When the bond scission of adsorbed SiHF3 that gives SiF3* and H* on molybdenum (111) is calculated with optB88-vdW//rev-vdW-DF2 (remark: not checked against measurements), the reaction energy with each species adsorbed separately is -1.74 eV. We ran optB88-vdW//rev-vdW-DF2 on Ru(CH3C(CH)C(CH2)CH3)* → Ru* + CH3C(CH)C(CH2)CH3* on Ru(0001) (remark: this method puts whole depositions too far uphill) and found that its reaction energy with each species adsorbed separately is -0.26 eV. We ran rev-vdW-DF2//r²SCAN+rVV10 on the reaction O-SiH(NMe2)2* + OH → O-Si(NMe2)2* + H2O (hydrogen abstraction by a radical; following O-H* + SiH(NMe2)3 → O-SiH(NMe2)2* + HNMe2; the grafted Si is bonded to one O of the surface) on α-cristobalite SiO2(101) with 4.9 single silanols per nm² (1.63 nm² cell) (remark: not checked against measurements) and found that its reaction energy from separated reactants to separated products is -1.34 eV, its energy of the adsorbed products relative to the separated reactants, prior to desorption is -1.57 eV and its energy of desorption of the volatile reaction product is 0.23 eV. When the reaction Si4H10(g) → Si2H5* + Si2H5* (dissociative adsorption; the two halves go to facing atoms of two dimer rows) at whichever two nearby dimer atoms give the lowest path (bare Si and bare Si) on clean silicon (001) surface with a 2×1 reconstruction (2.36 nm² cell) is calculated with r²SCAN+rVV10 (remark: not checked against measurements; a state with two lone dangling bonds may have a lower, spin-polarized form), the reaction energy relative to the separated reactants is -2.56 eV. When the reaction H2* → 2 H* on Rh(111) precovered with 1.3 acac per nm² (1.57 nm² cell, acac: acetylacetonate) is calculated with rev-vdW-DF2 (remark: not checked against measurements; it may split as it lands), the reaction energy with each species adsorbed separately is -0.57 eV. When the reaction Al-O + NH3 → Al-NH2 + H-O of one molecule with one Al-O bond in Al2O3 with an amorphous structure (mean over 3 typical bonds) is calculated with rev-vdW-DF2 on r²SCAN+rVV10 geometries (remark: the same calculation in r2SCAN+rVV10 missed its lab check on reaction energies; a learned potential made the glass; the search is unsure in glasses with a metal; at some sites the attacked bond doesn't fully break), the overall reaction energy from the free gas molecule and guest-free glass to the product (negative if downhill) is 2.28 eV. We ran r²SCAN+rVV10//rev-vdW-DF2 on the reaction Si2* → 2 Si* on Ni/Si-terminated NiSi(111) (remark: not checked against measurements; an adsorbate's atoms are at most weakly bonded to each other) and found that its reaction energy with each species adsorbed separately is -0.74 eV.